Computed values

formula  symmetry  method  magnetic moment [Bohr magnetons per atom]
PbF4  I4_1/a, tetragonal  r2SCAN  0.00
MgC2  P42/mnm  r2SCAN  0.00
VBrCl  Pbcm, orthorhombic  r²SCAN+U+rVV10  0.00
Ti5Se3S7  Cm, monoclinic  r²SCAN+rVV10  0.00
Li2Hf4O9  C2/m  HSE06  0.00
YPt4In4  P6_3/mmc, hexagonal  r2SCAN  0.00
ZrCr2B6  P6/mmm  r2SCAN  0.00
Pu2RuPd  P4/mmm, tetragonal  PBE  2.50
InOsO4  P2_1/c, monoclinic  r2SCAN  0.00
Sr2Ge  Fm-3m  PBE  0.00
BaMg5Bi4  P-3m1  r2SCAN  0.00
Sr2InTaO6  P21/c  PBE  0.00
PbS  Cmcm, orthorhombic  PBE  0.00
Bi  C2, monoclinic  r²SCAN+rVV10  0.00
Rh2ZrIn  Fm-3m  r2SCAN  0.10
Cr2SbAsO6  R3  HSE06  0.00
L12 Ti3Al  Pm-3m  PBE  0.00
MgTa2B6  R-3m, rhombohedral  PBE  0.00
Cr3AlB2  Pmm2, orthorhombic  r2SCAN  0.00
Sr2NiSbO6  I4/m, tetragonal  r²SCAN+U  0.10
PbCuO2  P4/nmm  r²SCAN+rVV10  0.00
NaP  P2_12_12_1, orthorhombic  HSE06  0.00
Zr2Ni2AlSb  P-4m2, tetragonal  PBE  0.00
KSb(PO4)2  C2/m, monoclinic  r2SCAN  0.00
RbKTe  P4/nmm, tetragonal  r²SCAN+rVV10  0.00
Rb2USe4  I4/mmm, tetragonal  r²SCAN+rVV10  0.00
LiFe2O3  P-1, triclinic  HSE06  0.00
Y(CN2)I  Pmmn, orthorhombic  r²SCAN+rVV10  0.00
TiNb2Mo  Fm-3m, cubic  r2SCAN  0.00
OsNCl4  Cmc21  r2SCAN  0.00
SrCaAl4O8  Imm2, orthorhombic  r2SCAN  0.00
CsCrICl2  I4/mcm, tetragonal  r2SCAN  0.80